Calculated properties

A vacancy of O next to a vacancy of Zr in HfZrO4 [Pc] (on the O site with 1 Hf + 2 Zr neighbours at a mean 2.11 Å, net spin 0 μB at charge 0 and 1 μB at charge -1) was studied in HISS (remark: one charge is never the lowest (negative U); the carrier changes its orbital on the way; one vibration describes it poorly; the host also self-traps holes; such barriers missed their lab check, and real ones can be far lower), where its height of the crossing point above the initial-state minimum in the configuration coordinate diagram, hole capture at q = -1 equals 0.22 eV.

Substitutional vanadium on the Ga site in monoclinic gallia (at the Ga site with 6 O neighbors (average distance 2.00 Å), spin moment 0 μB in the +2 charge state and 1 μB in the +1 charge state, with the +2 charge state in a metastable structure) was studied in DD-r2SCAN (remark: from an extrapolated curve; such barriers missed their lab check, and real ones can be far lower), where its classical activation energy for electron capture at charge +2, from the CC diagram equals 1.61 eV.

Substitutional Mo on the In site paired with an In monovacancy in bixbyite indium sesquioxide (In sites: CN = 6 to O, d_avg = 2.19 Å, and CN = 6 to O, d_avg = 2.19 Å, M = 0 μB (q = +2), 1 μB (q = +1), metastable at q = +1) was studied in HISS (remark: one charge is never the lowest (negative U); such barriers missed their lab check, and real ones can be far lower), where its classical activation energy for electron capture at charge +2, from the CC diagram equals 0.00 eV and its Marcus activation energy for electron capture by the defect in charge state +2 equals 0.00 eV.

A W interstitial in monoclinic hafnium dioxide (overall spin moment 0 μB when the defect charge is 0, 1 μB when it is -1) was studied in HISS (remark: the spin is unsure; a lower electronic state was found; such barriers missed their lab check, and real ones can be far lower), where its classical activation energy for electron capture at charge 0, from the CC diagram equals 0.18 eV.

Within r2SCAN meta-GGA, substitutional Ta on the Ga site in gallium(III) phosphide (overall spin moment 2 μB when the defect charge is 0, 1 μB when it is -1) (remark: the spin is unsure; such barriers missed their lab check, and real ones can be far lower) is found to have a classical activation energy for electron capture at charge 0, from the CC diagram of 0.01 eV and a Marcus activation energy for electron capture by the defect in charge state 0 of 0.01 eV.

Within DD-r2SCAN, In on a lattice site paired with Pt on a lattice site in elemental silicon (overall spin moment 0 μB when the defect charge is +1, 1 μB when it is 0) (remark: the carrier changes its orbital on the way; from an extrapolated curve; such barriers missed their lab check, and real ones can be far lower) is found to have a classical activation energy for electron capture at charge +1, from the CC diagram of 0.84 eV.

A N monovacancy paired with a H interstitial in beta-trisilicon tetranitride (at the N site with 3 Si neighbors (average distance 1.74 Å), spin moment 1 μB in the -1 charge state and 0 μB in the -2 charge state, with the -2 charge state in a metastable structure) was studied in r2SCAN meta-GGA (remark: one charge is never the lowest (negative U); such barriers missed their lab check, and real ones can be far lower), where its classical activation energy for electron capture at charge -1, from the CC diagram equals 0.06 eV, its Marcus activation energy for electron capture by the defect in charge state -1 equals 0.06 eV and its ΔE_b for h⁺ capture (Marcus), initial charge state -2 equals 1.33 eV.

Within HISS, W on In's site in zinc-blende InP [F-43m] (net spin 2 μB at charge +1 and 1 μB at charge 0) (remark: such barriers missed their lab check, and real ones can be far lower) is found to have a classical activation energy for electron capture at charge +1, from the CC diagram of 0.14 eV and a Marcus activation energy for electron capture by the defect in charge state +1 of 0.14 eV.

An oxygen divacancy in corundum (aluminium oxide) (overall spin moment 1 μB when the defect charge is +1, 0 μB when it is 0) was studied in HISS (remark: such barriers missed their lab check, and real ones can be far lower), where its classical activation energy for electron capture at charge +1, from the CC diagram equals 2.33 eV and its Marcus activation energy for electron capture by the defect in charge state +1 equals 1.99 eV.

Hf on In's site next to interstitial O in InGaZnO4 [P2/m] (with its cations ordered, on the In site with 6 O neighbours at a mean 2.19 Å, net spin 1 μB at charge 0 and 0 μB at charge -1) was studied in r2SCAN meta-GGA (remark: one charge is never the lowest (negative U); from an extrapolated curve; such barriers missed their lab check, and real ones can be far lower), where its height of the crossing point above the initial-state minimum in the configuration coordinate diagram, hole capture at q = -1 equals 0.04 eV.

A C antisite on the Si site paired with a F interstitial in 4H-carborundum (h configuration on the Si sublattice, M(q = +1) = 0 μ_B, M(q = 0) = 1 μ_B) was studied in DD-r2SCAN (remark: one charge is never the lowest (negative U); from an extrapolated curve; such barriers missed their lab check, and real ones can be far lower), where its classical activation energy for electron capture at charge +1, from the CC diagram equals 0.26 eV.

Substitutional Fe on the Ti site in rutile (titania) (overall spin moment 3 μB when the defect charge is +1, 4 μB when it is 0) was studied in HISS (remark: one charge is never the lowest (negative U); the spin is unsure; depends on the cell's size; the host also self-traps holes; such barriers missed their lab check, and real ones can be far lower), where its height of the crossing point above the initial-state minimum in the configuration coordinate diagram, hole capture at q = 0 equals 0.11 eV.